Simulation summary

Within r2SCAN molecular dynamics, a recoiling N atom in Si2N2O (sinoite structure, axes c < b < a, bonded to 3 Si, 200-atom cell at 0 K, kicked along [0.24 -0.08 -1], 35° from pointing at a bonded neighbour, on a line that passes 1.0 Å from the Si atom 1.4 Å ahead, one trajectory after a recoil of 24.8 eV) is found to have a number of vacant N sites left of 1, a number of vacant O sites left of 0.00, a number of vacant Si sites left of 0.00, a number of atoms left out of place (interstitial, shifted or on another element's site) of 1, a number of atoms that took a like atom's site of 0.00 and a final distance of the struck atom from its site of 4.1 Å.

Within harmonic transition-state theory on r2SCAN+rVV10//rev-vdW-DF2, SiH3OC(CH3)(CHC(CH3)(O))* → acac* + SiH3* over NiSi(010), Ni/Si termination, axes b < a < c (acac: acetylacetonate) (remark: the same calculation in rev-vdW-DF2 missed its lab check on barriers; a pose with a barely broken bond is lower) is found to have a log10 of the backward rate constant in s⁻¹ (300 °C, per site at unit coverages) of 1.4.

A Ga atom (bonded to 4 O; 3.05 Å from the defect) at two interstitial H from a split H2 (charge 0; as one H on metal and a hydroxyl; the metals nearest to either H are Ga at 1.6 Å, Ga at 2.4 Å, Ga at 2.5 Å, Zn at 2.8 Å and Ga at 3.0 Å) in amorphous Ga-Zn oxide (Ga:Zn = 5:1) was studied in HSE06 on r2SCAN geometries (remark: such values missed their lab check; a learned potential made the glass), where its quadrupole coupling C_Q of ⁷¹Ga equals 14.2 MHz.

Within ωB97M-V/SMD//B3LYP-D4, the fourth transition state in the aqueous cleavage of the Si-H bond of SiF3-H by NH2O⁻ (3 further explicit waters, etchant at 1 mol/L, associative path; at this point: Si-H breaks and H transfer) is found to have a Si-H Wiberg bond order (bond to the leaving group) of 0.32, an intrinsic atomic orbital charge on the central Si of 1.85 e and an intrinsic atomic orbital charge on the leaving H of -0.20 e.

The Y_Zr–F_O center in m-zirconia (charge +1, spin 1/2, on the O site with 3 Zr at a mean 2.09 Å, about C1 symmetry, nucleus: O with 3 Zr at 2.05 to 2.18 Å, 2.82 Å from the atom with the most spin) was studied in HSE06, where its isotropic ¹⁷O hyperfine coupling a equals -7.40 MHz, its axial ¹⁷O hyperfine coupling b (A∥ = a + 2b) equals -7.53 MHz, its quadrupole coupling eQVzz/h of ¹⁷O equals -1.15 MHz, its field-gradient asymmetry η equals 0.78, its net spin on the atom (in its Voronoi cell) equals 0.043 electrons and its net s spin on the atom (in its PAW sphere) equals 0.001 electrons.

Within DD-r2SCAN, a Vac_Y center in bixbyite yttrium oxide (on the Y site with 6 O neighbours at a mean 2.28 Å, net spin 2 μB at charge +1 and 1 μB at charge 0) (remark: the carrier changes its orbital on the way; the host also self-traps holes; from an extrapolated curve; such barriers missed their lab check, and real ones can be far lower) is found to have a classical capture barrier from the configuration-coordinate curves (hole capture at charge 0) of 0.03 eV.

Within RPBE, an isolated Nb atom adsorbed at the B-type ledge of Ir(111) (triangular microfacet geometry) is found to have an energy at the step's foot relative to the terrace of -0.754 eV.

Within LAK ΔSCF on r2SCAN geometries, an O atom (neighbours Ga at 1.81 Å (which has 4 O), Ga at 1.87 Å (4 O), Ga at 1.92 Å (5 O)) in amorphous GaZnO_x (Ga/Zn = 2/1) (defect-free, quenched sample 7) (remark: not checked against measurements; a learned potential made the glass) is found to have a core-level O 1s binding-energy shift (relative to its element's mean in the defect-free film) of -0.08 eV.

the decomposition of surface-bound N2O to surface-bound NO and N on Mo(110) with 10.7 coadsorbed CO per nm² (1.12 nm² cell) was studied in r2SCAN+rVV10//rev-vdW-DF2 (remark: the same calculation in rev-vdW-DF2 missed its lab check on clean surfaces' barriers; the barrier may be too high, as the path starts above the reactants' lowest state), where its reverse activation barrier from the separately adsorbed products equals 2.42 eV.

Within r²SCAN, cleavage on the (111) plane of gallium arsenide (GaAs) (F-43m) (with a stepped cut in a cell of 8.02 × 8.02 Å at 60°) (remark: not checked against measurements; may depend on the slab's thickness) is found to have a relaxed work of separation (both faces together, for the lowest structure found in r2SCAN) of 1.806 J/m².

Cl-doped 2H-MoS2 (P63/mmc) with 1.56% of S sites substituted (5.8×10²⁰ cm⁻³) (bulk layered crystal, periodic array of neutral dopants, at the undoped r2SCAN+rVV10 lattice, site symmetry m, no spin-orbit coupling) was studied in LAK on r2SCAN+rVV10 geometries (remark: not checked against measurements; another form is close in energy, and other methods may prefer it), where its energy of the conduction valley at K relative to the band edge (undoped host) equals 0.038 eV and its change on doping in the energy of the conduction valley at K relative to the band edge equals 0.025 eV.

Within rev-vdW-DF2, the band of the O-H stretch of hydrogen-bonded OH bonded to two Hf (one mode per cell) at the reacting site before the step O-H* + HfCl4 → O-HfCl3* + HCl on OH-terminated amorphous HfO2 (6.7 OH nm⁻²) (1.2 nm² cell) (remark: not checked against measurements; one small patch, and a learned potential made the glass) is found to have an infrared intensity (per cell, field normal to the surface) of 8.6 km/mol.

the fourth transition state in the aqueous oxidation of the In-As bond of In(OH)2(H2O)-AsH2 (a cluster model of InAs) by H2O2 (no further explicit waters, etchant at 1 mol/L, multistep oxidation; at this point: In-As breaks) was studied in ωB97M-V/SMD//B3LYP-D4, where its In-As Wiberg bond order (bond to the leaving group) equals 0.25, its intrinsic atomic orbital charge on the central In equals 1.56 e and its intrinsic atomic orbital charge on the leaving As equals 0.65 e.

Within RPBE on rescaled r2SCAN geometries, a single Ar atom inserted into amorphous WN (in one cell, at the highest saddle of the easiest endless path, with nearby atoms W 2.22, N 2.35, N 2.41, W 2.47, N 2.54 Å away, without zero-point energy) (remark: not checked against measurements; for H in metallic glasses such barriers are mostly above the measured ones; a learned potential made the glass) is found to have an activation energy of permeation (per atom, from Ar gas) of 9.58 eV.

Within r2SCAN+rVV10, interstitial N in MgZnSe2 (P-4m2) (an ordered alloy) is found to have a Bader charge of the N atom (defect charge +1) of -1.27 e, a Bader charge of the N atom (defect charge 0) of -1.29 e and a Bader charge of the N atom (defect charge -1) of -1.56 e.

Si–Ge oxidation by H2SO5(aq) in SiGe modeled as the SiH(GeH3)2-GeH3 cluster (3 further explicit waters, etchant at 1 mol/L, its parts already together, one-step oxidation) was studied in ωB97M-V/SMD//B3LYP-D4 (remark: this method missed its lab check; the change with temperature is unreliable; ωB97M-V's barriers for Ge and SiGe are far above those from measured etch rates), where its Gibbs energy barrier at 80 °C (largest rise from the reactants or any minimum reached first) equals 153.3 kJ/mol, its log10 of the Eyring rate per bond in s⁻¹ (80 °C, 1 mol/L of preassociated etchant) equals -9.8, its Gibbs energy barrier at 130 °C (largest rise from the reactants or any minimum reached first) equals 162.8 kJ/mol and its log10 of the Eyring rate per bond in s⁻¹ (130 °C, 1 mol/L of preassociated etchant) equals -8.2.

Within RPBE, Cl diffusion along the coincidence interface of Mo(110) with bcc Ta(110) (matched at 9:8 surface cells, rotated by 19.5°, Ta strained by 1.1% and 1.1%) (remark: the same calculation in r2SCAN missed its lab check; an idealized interface; metastable, as the host can rebuild around the defect; an atom of the conductor has entered the other material) is found to have a migration barrier of the pair of substitutional Cl and a vacancy on Mo sites (along [-111]) of 4.84 eV and a migration barrier of the pair of substitutional Cl and a vacancy on Mo sites (along [1-12]) of 4.84 eV.

Migration of the lithium interstitial in Ti2AlC (P63/mmc) was studied in RPBE on r2SCAN geometries (remark: not checked against measurements), where its migration barrier (within the (001) plane) equals 0.44 eV, its upper bound on the migration barrier (in all three dimensions) equals 4.35 eV and its solution energy at the highest saddle (against bulk Li) equals 1.55 eV.

The reaction Hf* + 4 F* + 4 HCl(g) → Hf vacancy + HfCl4(g) + 4 HF(g) at a top Hf atom (originally bonded to 6 F; already out on the surface, 6.3 Å from its lattice site) on fluorinated monoclinic HfO2(-111), with 18.3 F per nm² (in a rebuilt form of the surface, 1.31 nm² cell) was studied in HSE06-D3(BJ)//r2SCAN+rVV10 (remark: r2SCAN+rVV10 missed its lab check on which materials etch; the surface has many rebuilt forms, and lower ones may exist; the surface is metastable, as it has a lower form), where its overall reaction energy per atom removed equals 2.96 eV.

Within HSE06 ΔSCF on r2SCAN+rVV10 geometries, an O atom (in CH3O3S; bonded to S; accepting an H bond from O; one of 2 alike) of the adsorbed product of the step OH* + MeSO3H → O3SMe* + H2O on hydroxyl-covered β-Ga2O3(010) slab with 5.8 terminal and 5.8 bridging OH per nm² of surface (coverage 0.73 per nm²) (remark: its lab check passed, but had no case like this; the product may have lower forms) is found to have a core-level O 1s binding energy (from the vacuum level of the adsorbate-free surface, calibrated to one measured line) of 536.96 eV and a core-level O 1s binding-energy shift (relative to the substrate's own line) of 1.21 eV.

Within r²SCAN, Ir at the coincidence interface of Cu(111) with β-Si3N4(0001) (one solute atom per 0.50 nm², matched at 9:1 surface cells, rotated by 0°, Si3N4 strained by -0.3% and -0.3%) (remark: this method missed its lab check; an idealized interface, with no sites tried inside the Si3N4; the conductor would break within itself first; the fracture surfaces are metastable) is found to have a Rice-Wang change in the work of separation per solute atom (negative if embrittling) (solute on the Cu fracture surface) of 0.38 eV and a change in the work of separation per area (solute on the Cu fracture surface) of 0.12 J/m².

Mg on Al's site next to Y on Al's site in wurtzite AlN (P63mc) (charge +1, spin 1, about C1 symmetry, nucleus: Al with 4 N at 1.86 to 1.94 Å, 4.69 Å from the atom with the most spin) was studied in PBEsol on HSE06 geometries, where its quadrupole coupling eQVzz/h of ²⁷Al equals 7.27 MHz and its net spin on the atom (in its Voronoi cell) equals 0.004 electrons.

Within RPBE, RuSi (Pm-3m) (in uniaxial strain normal to (111), lateral lattice held) is found to have a true tensile stress (at 1.2% tensile strain) of 3.79 GPa, a true tensile stress (at 3% tensile strain) of 8.75 GPa and a true tensile stress (at 6% tensile strain) of 15.3 GPa.

A Ni_Ti center in tetragonal strontium titanate (charge -2, spin 1, about C4h symmetry, nucleus: O with 1 Ti at 1.82 Å, 1 Ni at 2.04 Å and 4 Sr at 2.70 to 2.76 Å, 2.04 Å from the atom with the most spin, mean of 6 alike) was studied in PBEsol on HSE06 geometries (remark: some of the distortion may be the host's own), where its isotropic ¹⁷O hyperfine coupling a equals -26.6 MHz, its axial ¹⁷O hyperfine coupling b (A∥ = a + 2b) equals -5.67 MHz, its quadrupole coupling eQVzz/h of ¹⁷O equals -1.31 MHz and its net spin on the atom (in its Voronoi cell) equals 0.066 electrons.

H2O-mediated scission of the Si-N bond in Si(NH2)2-NH of the Si(NH2)2NH(SiH2NH)3 ring (Si3N4 cluster model) in aqueous solution (3 further explicit waters, in pure water, associative path) was studied in ωB97M-V/SMD//B3LYP-D4 (remark: this method missed its lab check), where its Gibbs energy of the reactant complex relative to the separated reactants (25 °C) equals 13.9 kJ/mol, its Gibbs energy of the first transition state relative to the separated reactants (Si-O forms, 25 °C) equals 85.1 kJ/mol, its Gibbs energy of the first intermediate relative to the separated reactants (adduct, 25 °C) equals -6.8 kJ/mol, its Gibbs energy of the second transition state relative to the separated reactants (H transfer, 25 °C) equals 52.3 kJ/mol, its Gibbs energy of the second intermediate relative to the separated reactants (adduct, 25 °C) equals 45.0 kJ/mol and its Gibbs energy of the third intermediate relative to the separated reactants (adduct, 25 °C) equals 23.2 kJ/mol.

Within rev-vdW-DF2, N ingress at the Si-terminated (021) face of ZrSi2 (axes c < a < b, the most weakly bound atom of an adsorbed layer of 4.9 N atoms/nm² (3 per cell), with the others left on the surface, from its most stable site up to 2.58 Å deep to that 2.58 to 5.16 Å deep) (remark: not checked against measurements; a lower route may have been missed) is found to have an overall barrier (without zero-point energy) of 2.38 eV, a zero-point correction to the barrier of -0.03 eV and a rate prefactor (300 °C) of 9.9e+12 s⁻¹.

a 4-atom Sn cluster on Pt(111) (lowest form found, unreacted with the surface) was studied in PBEsol (remark: the same calculation in r2SCAN+rVV10 missed its lab check), where its binding energy per atom against isolated adatoms (positive if bound) equals -0.23 eV, its energy to detach one atom as an isolated adatom equals -0.40 eV and its energy to split into adsorbed clusters of 2 and 2 atoms equals -0.49 eV.

Ti migration by the vacancy mechanism in TaB2 (P6/mmm) (on Ta's site, paired with a vacancy of Ta) was studied in RPBE on r2SCAN geometries (remark: the same calculation in r2SCAN missed its lab check), where its activation energy of diffusion at a fixed vacancy concentration equals 6.07 eV.

The reaction Si-O + H2S → Si-SH + H-O of one molecule with one Si-O bond in a-SiO2 with OH:Si = 1:6 (Si36O75H6 cell) (at one 1.61 Å bond picked for a low transition state, with the attacked Si bonded to 4 O, and the leaving O to 2 Si at an angle of 140° to the bond, at the transition state) was studied in r2SCAN+rVV10 (remark: the glass is a bond-switching model; the highest of 2 saddles), where its distance from the attacked Si to the leaving O equals 2.21 Å, its distance from the attacked Si to the molecule's S equals 2.21 Å, its distance from the molecule's S to the transferred H equals 2.35 Å and its distance from the leaving O to the transferred H equals 0.98 Å.

An O atom (bonded to 2 In and 2 Zn; to 2 In and 1 Zn without the defect; 2.67 Å from the defect) at an O vacancy holding one H (charge -1; as H on metal; the missing O was bonded to 1 Ga and 3 Zn; nearest metals Zn at 1.6 Å, Zn at 1.8 Å, Ga at 1.9 Å, Zn at 2.0 Å and In at 3.4 Å) in amorphous InGaZnO4 was studied in r²SCAN (remark: not checked against measurements; a learned potential made the glass; metals trap two of the electrons, and in HSE06 such forms are almost never as stable as charge +1; without the cell's charged background, about 0.2 eV higher per unit of positive charge; with the core hole its sign may differ), where its initial-state O 1s binding-energy shift (relative to its element's mean in the defect-free film) equals 0.41 eV and its initial-state O 1s binding-energy shift (relative to the same atom without the defect) equals 0.05 eV.

Al substituting for Co at the B20 CoSi(001)/N-terminated TiN(111) coincidence interface (one solute atom per 1.15 nm², matched at 6:15 surface cells, rotated by 0°, TiN strained by 1.5% and -2.4%) was studied in RPBE (remark: the same calculation in r2SCAN missed its lab check; an idealized interface, with no sites tried inside the TiN; the host has moments that may be an artifact; the interface was relaxed in a higher electronic state), where its Rice-Wang change in the work of separation per solute atom (negative if embrittling) (solute on the CoSi fracture surface) equals 0.67 eV.

Within r²SCAN, La on Al's site near the interface of amorphous Al2O3 on amorphous InGa3Zn2O8 (0.4 Å into the amorphous InGa3Zn2O8 from interface 1, at a site bonded to 5 O) (remark: one site in one model; a metastable level in HSE06; the glass itself may hold the carrier; includes a wider rearrangement of the stack; involves a charge at which the stack's own anions bond to each other; not converged with the cell's size) is found to have a transition level above valence band of amorphous InGa3Zn2O8 (+2/+1) of 1.45 eV.